formula & symmetry & theory & reflectance at a wavelength of 450 nm [%] & reflectance at a wavelength of 550 nm [%] & reflectance at a wavelength of 633 nm [%] & reflectance at a wavelength of 650 nm [%] \\
\hline
rhombohedral Cu5Ge & R32 & r2SCAN meta-GGA & 62 & 65 & 74 & 76 \\
rhombohedral CaMg2Cu9 & R-3m & r2SCAN meta-GGA & 61 & 69 & 76 & 78 \\